Simulation summary

| compound | symmetry | case | theory | remark | result |
|---|---|---|---|---|---|
| ZnO | - | Cu-Li pair (Cu_Zn–Li_i), charge +1, spin 1/2, about C1 symmetry, nucleus: Zn with 4 O at 1.90 to 2.03 Å and 1 Li at 2.42 Å, 3.49 Å from the atom with the most spin | r²SCAN on HSE06 geometries | - | ⁶⁷Zn quadrupolar coupling constant CQ -17.5 MHz; Voronoi spin population of the atom 0.001 electrons |
| beta-Ga2O3 | - | Hf-Zn pair (Hf_Ga–Zn_Ga), charge +1, spin 1/2, on the Ga site with 4 O at a mean 1.84 Å and the Ga site with 6 O at a mean 2.00 Å, about C1 symmetry, nucleus: Zn with 4 O at 1.90 to 1.98 Å, part of the defect, 1.98 Å from the atom with the most spin | hybrid DFT (HSE06) | - | ⁶⁷Zn quadrupolar coupling constant CQ 21.3 MHz; EFG asymmetry parameter η 0.57; Voronoi spin population of the atom 0.003 electrons; local s-channel spin population (PAW-sphere projection) -0.003 electrons; PAW-sphere p spin population of the atom -0.005 electrons; d contribution to the site's PAW-sphere spin magnetisation 0.010 electrons |
| rutile SnO2 | P4_2/mnm | Zn incorporated on the Sn sublattice, charge 0, spin 1, about C2v symmetry, nucleus: Zn with 4 O at 1.98 to 2.08 Å, part of the defect, 2.32 Å from the atom with the most spin | r²SCAN on HSE06 geometries | a lower, rearranged state exists | ⁶⁷Zn quadrupolar coupling constant CQ 17.5 MHz; Voronoi spin population of the atom -0.007 electrons |